Simulation summary

compound & space group & system & functional & result \\
\hline
Ca$_4$Ni$_3$O$_{10}$ & P2$_1$/c & - & r2SCAN meta-GGA & compression modulus 126 GPa \\
AgGaK$_3$Mg$_4$S$_9$Se$_3$Y$_3$ & P3 & P dopant on a S site & r2SCAN, against HSE06's band edges & acceptor CTL w.r.t. VBM 0.93 eV; depth of the defect's deepest level from the nearer band edge 0.93 eV \\
La$_4$O$_{12}$Ti$_3$ & P-3 & ion: Cu, by: interstitial, directions: 1 & a search for hops corrected in HSE06 (with a learned potential, which alone relaxed some or all structures) & HSE06 migration barrier of interstitial Cu along the lowest-energy path 2.44 eV \\
Ba$_2$Nb$_4$O$_7$ & P4/mmm & - & r2SCAN meta-GGA & mean atomic volume 15 Å3/atom \\